First-principles data

Within RPBE, zirconium solute at the Σ3[1-10](112) symmetrical tilt grain boundary in body-centered cubic molybdenum (one segregated atom for every 0.73 nm² of boundary) (remark: the same calculation in r2SCAN missed its lab check) is found to have a solute segregation energy to the lowest-energy site from a substitutional site in bulk Mo (negative if bound) of -0.04 eV.